Calculated properties

Compound & Case & Theory & Remark & Final-state (FS) bond length of the new Si–O bond [angstrom] \\
\hline
amorphous SiO$_2$ with 4.1×10¹⁴ OH/cm² & reaction OH* + tBuCOOH → O2CtBu* + H2O (tBuCOOH = pivalic acid), surface cell area 1.45 nm² & r2SCAN+rVV10 & one patch of a glass that a learned potential made; the slab has a lower form & 1.65 \\